Simulation summary

Calculations on the (100) surface of La2Sb (space group I4/mmm) (4.6 Å film) with SevenNet-0 (machine-learned potential) yield a surface energy of 0.48 J/m².

With r²SCAN+D3(BJ), we obtain for the cubic AlSb (110) surface (slab thickness = 4.4 Å) a surface energy of 0.65 J/m².

Calculations on the (11-20) surface of LiCdO2 (space group R-3m) (8.0 Å film) with vdW-DF-C09 (remark: doubtful: it includes the strain energy of another functional's geometry) yield a surface energy of 1.34 J/m².

Calculations on the AlN (110) surface (space group Fm3̄m, cubic) (slab thickness = 4.3 Å) with r²SCAN yield a surface energy of 3.89 J/m².

Calculations on the (11-20) surface of Ti2Sn (space group P63/mmc) (4.7 Å film) with LDA (remark: doubtful: it includes the strain energy of another functional's geometry) yield a surface energy of 1.56 J/m².

Calculations on the (110) surface of thortveitite-type Mg2As2O7 (space group C2/m) (15.3 Å film) with PET-OMat-S (machine-learned potential) yield a surface energy of 0.48 J/m².

With PBEsol, we obtain for the L11 NiCu (101̄0) surface (space group R3̄m, rhombohedral) (slab thickness = 4.3 Å) a surface energy of 2.35 J/m².

With r²SCAN+SOC, we obtain for the TaZrCu (100) surface (space group I4mm, tetragonal) (slab thickness = 7.2 Å) (remark: doubtful: it includes the strain energy of another functional's geometry) a surface energy of 2.22 J/m².

Calculations on the bcc Fe (001) surface (slab thickness = 5.6 Å) with WC (remark: doubtful: it includes the strain energy of another functional's geometry) yield a surface energy of 3.05 J/m². In experiments on Fe (δ, Im-3m), the mean surface energy is 2.22 J/m² (high temperature, printed temperature unit doubtful).

With optB88-vdW, we obtain for the Zr₂Ir (101) surface (space group I4/mcm, tetragonal) (slab thickness = 10.6 Å) a surface energy of 2.04 J/m².

Calculations on the Cs₂NiO₂ (110) surface (space group I4/mmm, tetragonal) (slab thickness = 6.2 Å) with PBE+U (remark: doubtful: it includes the strain energy of another functional's geometry) yield a surface energy of 0.15 J/m².

Calculations on the (001) surface of Ta2VC3 (space group Immm) (9.3 Å film) with PET-OMat-S (machine-learned potential) yield a surface energy of 2.95 J/m².

Calculations on the In (001) surface (space group I4/mmm, tetragonal) (slab thickness = 6.5 Å) with MACE-MPA-0 (machine-learned potential) (remark: doubtful) yield a surface energy of 0.36 J/m². In experiments on In (I4/mmm), the mean surface energy is 0.674 J/m² (high temperature, near melting point).

With optB88-vdW, we obtain for the ordered Ta₀.₅Nb₀.₅C (110) surface (space group P4/mmm, tetragonal) (slab thickness = 8.9 Å) (remark: doubtful: it includes the strain energy of another functional's geometry) a surface energy of 1.84 J/m².

With PET-OMat-S (machine-learned potential), we obtain for the HfNb₃N₄ (100) surface (space group Imm2, orthorhombic) (slab thickness = 7.5 Å) a surface energy of 2.19 J/m².

With PBE, we obtain for the (100) surface of TaAs2 (space group C2/m) (12.3 Å film) a surface energy of 1.48 J/m².